Simulation summary

Compound	Symmetry	Theory	Absorption cross section per unit volume of a small sphere in water from 400 to 700 nm [μm²/μm³]	Absorption cross section per unit volume of a small sphere in water from 700 to 1350 nm [μm²/μm³]
Y2Cu2Sn3	Cmcm	r²SCAN	12	4.9